{"formula": "NaLiTi2O4", "sg": "C2/m", "case": "(010) surface, 7.3 Å film", "xc": "LDA", "electronic DOS in a window of about ±0.2 eV centered on the Fermi energy [states/eV per atom]": 0.292}
{"formula": "bcc Fe", "sg": "Im-3m", "case": "(111) surface, 5.7 Å film", "xc": "GGA-PBEsol", "electronic DOS in a window of about ±0.2 eV centered on the Fermi energy [states/eV per atom]": 1.216, "near-E_F spin polarization [%]": -52.63, "largest local spin magnetic moment μ_spin [μB]": 2.896}
{"formula": "Pd2Co3NiO6", "sg": "C2/m", "case": "(100) surface, 21.4 Å film", "xc": "optB86b-vdW", "remark": "doubtful", "electronic DOS in a window of about ±0.2 eV centered on the Fermi energy [states/eV per atom]": 0.349}
{"formula": "Cu3Au-type TiPt3 (111) surface", "case": "11.3 Å thick film", "xc": "GGA-PBEsol", "electronic DOS in a window of about ±0.2 eV centered on the Fermi energy [states/eV per atom]": 0.444}
{"formula": "RhTe2 (100) surface", "sg": "Pnnm", "case": "5.4 Å thick film", "xc": "revPBE", "electronic DOS in a window of about ±0.2 eV centered on the Fermi energy [states/eV per atom]": 0.782}
{"formula": "Ni2GeSi", "sg": "P21/m", "xc": "GGA-PBEsol", "electronic DOS in a window of about ±0.2 eV centered on the Fermi energy [states/eV per atom]": 0.264}
{"formula": "LiRuIn2 (110) surface", "sg": "Fm-3m", "case": "11.4 Å thick film", "xc": "GGA-PBEsol", "electronic DOS in a window of about ±0.2 eV centered on the Fermi energy [states/eV per atom]": 0.557}
{"formula": "TiIrO4", "sg": "Cmmm", "case": "(100) surface, 12.8 Å film", "xc": "GGA-PBE", "electronic DOS in a window of about ±0.2 eV centered on the Fermi energy [states/eV per atom]": 0.471}
{"formula": "MgZrSb2 (11-20) surface", "sg": "R-3m", "case": "6.0 Å thick film", "xc": "GGA-PBE", "electronic DOS in a window of about ±0.2 eV centered on the Fermi energy [states/eV per atom]": 0.813}
{"formula": "RuCoSi2 (001) surface", "sg": "P21", "case": "4.6 Å thick film", "xc": "GGA-PBEsol", "electronic DOS in a window of about ±0.2 eV centered on the Fermi energy [states/eV per atom]": 0.732, "near-E_F spin polarization [%]": -5.43, "largest local spin magnetic moment μ_spin [μB]": 0.082}
{"formula": "AuInSe2", "sg": "R3m", "case": "freestanding sheet, 2L", "xc": "PBE+D3(BJ)", "electronic DOS in a window of about ±0.2 eV centered on the Fermi energy [states/eV per atom]": 0.158}
{"formula": "D03 Fe3Si (110) surface", "case": "3.9 Å thick film", "xc": "WC", "electronic DOS in a window of about ±0.2 eV centered on the Fermi energy [states/eV per atom]": 1.088, "near-E_F spin polarization [%]": -51.91, "largest local spin magnetic moment μ_spin [μB]": 2.718}
{"formula": "D019 WIr3", "sg": "P63/mmc", "xc": "GGA-PBEsol", "remark": "doubtful", "electronic DOS in a window of about ±0.2 eV centered on the Fermi energy [states/eV per atom]": 0.604}
{"formula": "L10 PtZn (110) surface", "case": "10.2 Å thick film", "xc": "revPBE", "electronic DOS in a window of about ±0.2 eV centered on the Fermi energy [states/eV per atom]": 0.335}
{"formula": "RuPb2 (100) surface", "sg": "P42/mnm", "case": "10.1 Å thick film", "xc": "PW91", "electronic DOS in a window of about ±0.2 eV centered on the Fermi energy [states/eV per atom]": 0.698}
{"formula": "Zr2Ag (001) surface", "sg": "I4/mmm", "case": "6.0 Å thick film", "xc": "r²SCAN", "electronic DOS in a window of about ±0.2 eV centered on the Fermi energy [states/eV per atom]": 1.788}
{"formula": "hcp Cu", "sg": "P63/mmc", "case": "(10-10) surface, 6.6 Å film", "xc": "r²SCAN", "electronic DOS in a window of about ±0.2 eV centered on the Fermi energy [states/eV per atom]": 0.350}
{"formula": "MoIr (10-10) surface", "sg": "R-3m", "case": "6.3 Å thick film", "xc": "RPBE", "electronic DOS in a window of about ±0.2 eV centered on the Fermi energy [states/eV per atom]": 1.061}
{"formula": "CrAu4 (110) surface", "sg": "I4/m", "case": "13.8 Å thick film", "xc": "PW91", "electronic DOS in a window of about ±0.2 eV centered on the Fermi energy [states/eV per atom]": 0.485, "near-E_F spin polarization [%]": 32.85, "largest local spin magnetic moment μ_spin [μB]": 3.646}
{"formula": "Co2ZrSi2 (100) surface", "sg": "I4/mmm", "case": "3.7 Å thick film", "xc": "GGA-PBEsol", "electronic DOS in a window of about ±0.2 eV centered on the Fermi energy [states/eV per atom]": 0.895}
{"formula": "TaRuN (100) surface", "sg": "P4/nmm", "case": "7.6 Å thick film", "xc": "GGA-PBE", "electronic DOS in a window of about ±0.2 eV centered on the Fermi energy [states/eV per atom]": 0.508}
{"formula": "NiCu", "sg": "P-6m2", "xc": "GGA-PBE", "remark": "doubtful", "electronic DOS in a window of about ±0.2 eV centered on the Fermi energy [states/eV per atom]": 0.830}
{"formula": "ThCr2Si2-type BaPd2As2", "sg": "I4/mmm", "xc": "GGA-PBE", "electronic DOS in a window of about ±0.2 eV centered on the Fermi energy [states/eV per atom]": 0.458}
{"formula": "TiGeSi (001) surface", "sg": "C2/c", "case": "4.3 Å thick film", "xc": "r2SCAN+rVV10", "electronic DOS in a window of about ±0.2 eV centered on the Fermi energy [states/eV per atom]": 0.690}